Computed values

Crystal; Space group; System; Functional; Calculated lowest direct band-gap energy E_dir [eV]
ZnCN2; R-3m; biaxial ε∥ = -2.4%, (11-20) plane; B3LYP; 5.106